At the HSE06 on r²SCAN+rVV10 geometries level, antipolar o-ZrO2 (Pbca) with 3.12% of cation sites occupied by Mg and 3.12% by Mo (zero stress, one Zr30MgMoO64 special quasirandom structure (SQS)) (remark: not checked against measurements) shows an energy above the polar orthorhombic phase (Pca2_1) of -5.2 meV per formula unit.
According to PBEsol, antipolar orthorhombic Pbca Hf0.5Zr0.5O2 with a terbium cation fraction of 18.8% and a compensating oxygen-vacancy concentration of 4.69% of O sites (zero stress, one Hf13Zr13Tb6O61 special quasirandom structure (SQS)) (remark: not checked against measurements; the polar phase is strongly distorted; a more distorted form of the stress-free polar phase is lower; the antipolar phase is strongly distorted; a more distorted form of the stress-free antipolar phase is lower) has an energy above the polar orthorhombic phase (Pca2_1) of -16.3 meV per formula unit.
At the r²SCAN+rVV10 level, lanthanum–gadolinium co-doped tetragonal Hf0.5Zr0.5O2 (P42/nmc), on 6.25% and 6.25% of cation sites respectively, with 3.12% of O sites vacant as compensation (zero stress, one Hf14Zr14La2Gd2O62 special quasirandom structure (SQS)) (remark: this method missed its lab check) shows an energy above the polar orthorhombic phase (Pca2_1) of -18.4 meV per formula unit.
At the LDA level, Ca+Ta co-substituted Hf0.5Zr0.5O2 with the tetragonal P42/nmc structure (cation-site fractions: 3.12% Ca, 6.25% Ta) (zero stress, one Zr15Hf14Ta2CaO64 special quasirandom structure (SQS)) (remark: the same calculation in r2SCAN+rVV10 missed its lab check; the tetragonal cell is distorted, and is tetragonal only on average) shows an energy above the polar orthorhombic phase (Pca2_1) of 32.2 meV per formula unit.
According to r²SCAN+rVV10, magnesium- and tungsten-codoped HfO2, space group Pbcn (No. 60), cation-site fractions 6.25% Mg and 6.25% W (zero stress, one Hf28Mg2W2O64 special quasirandom structure (SQS)) (remark: not checked against measurements) has an energy above the polar orthorhombic phase (Pca2_1) of 36.6 meV per formula unit.
According to LDA, antipolar orthorhombic (Pbca) ZrO2 with La on 6.25% of the cation sites and Mo on 3.12% of the cation sites (stress-free, one quasi-random Zr29La2MoO64 cell) (remark: not checked against measurements) has an energy above the polar orthorhombic phase (Pca2_1) of -14.1 meV per formula unit.
According to HSE06 on r²SCAN+rVV10 geometries, Sr-Ta co-doped m-HfO2 (P21/c), 3.12 cat% Sr and 6.25 cat% Ta (zero stress, one Hf29Ta2SrO64 special quasirandom structure (SQS)) (remark: not checked against measurements) has an energy above the polar orthorhombic phase (Pca2_1) of -62.5 meV per formula unit.
According to PBEsol, Sr+Ta co-substituted Hf0.5Zr0.5O2 with the tetragonal P42/nmc structure (cation-site fractions: 6.25% Sr, 12.5% Ta) (zero stress, one Hf13Zr13Ta4Sr2O64 special quasirandom structure (SQS)) (remark: the same calculation in r2SCAN+rVV10 missed its lab check; the tetragonal cell is distorted, and is tetragonal only on average) has an energy above the polar orthorhombic phase (Pca2_1) of 3.7 meV per formula unit.
At the LDA level, Ca-W co-doped m-ZrO2 (P21/c), 3.12 cat% Ca and 3.12 cat% W (zero stress, one Zr30CaWO64 special quasirandom structure (SQS)) (remark: not checked against measurements) shows an energy above the polar orthorhombic phase (Pca2_1) of -35.2 meV per formula unit.
According to LDA, antipolar o-ZrO2 (Pbca) with 6.25% of cation sites occupied by Mg and 12.5% by Nb (zero stress, one Zr26Nb4Mg2O64 special quasirandom structure (SQS)) (remark: not checked against measurements) has an energy above the polar orthorhombic phase (Pca2_1) of -8.4 meV per formula unit.
At the r²SCAN+rVV10 level, the P21/c monoclinic phase of Hf0.25Zr0.75O2 with Y dopants at 12.5% of cation sites and charge-neutralizing O vacancies at 3.12% of sites (zero stress, one Zr21Hf7Y4O62 special quasirandom structure (SQS)) (remark: not checked against measurements; a more distorted form of the stress-free polar phase is lower) shows an energy above the polar orthorhombic phase (Pca2_1) of -32.4 meV per formula unit.
At the HSE06 on r²SCAN+rVV10 geometries level, the antipolar Pbca polymorph of HfO2 co-substituted with yttrium (12.5% of metal sites) and titanium (6.25% of metal sites) and compensated by oxygen vacancies (3.12% of oxygen sites) (zero stress, one Hf26Y4Ti2O62 special quasirandom structure (SQS)) (remark: not checked against measurements; the polar phase is strongly distorted) shows an energy above the polar orthorhombic phase (Pca2_1) of -8.9 meV per formula unit.
According to PBEsol, antipolar orthorhombic (Pbca) ZrO2 with La on 6.25% of cation sites, compensating vacancies on 1.56% and uncompensated vacancies on 3.12% of O sites (zero stress, one Zr30La2O61 special quasirandom structure (SQS)) (remark: not checked against measurements) has an energy above the polar orthorhombic phase (Pca2_1) of -8.0 meV per formula unit.
At the PBEsol level, tetragonal (P42/nmc) ZrO2 with La on 3.12% of the cation sites and V on 3.12% of the cation sites (stress-free, one quasi-random Zr30LaVO64 cell) (remark: the same calculation in r2SCAN+rVV10 missed its lab check) shows an energy above the polar orthorhombic phase (Pca2_1) of -7.6 meV per formula unit.
At the r²SCAN+rVV10 level, m-phase HfO2 (P21/c), Sr dopant at 3.12% of cation sites, O vacancies at 1.56% (charge-compensating) and 1.56% (uncompensated) of O sites (zero stress, one Hf31SrO62 special quasirandom structure (SQS)) (remark: not checked against measurements) shows an energy above the polar orthorhombic phase (Pca2_1) of -27.6 meV per formula unit.
According to LDA, tetragonal (P42/nmc) Hf0.5Zr0.5O2 with Y on 3.12% of the cation sites and F on 1.56% of the anion sites (stress-free, one quasi-random Zr16Hf15YO63F cell) (remark: the same calculation in r2SCAN+rVV10 missed its lab check) has an energy above the polar orthorhombic phase (Pca2_1) of 37.3 meV per formula unit.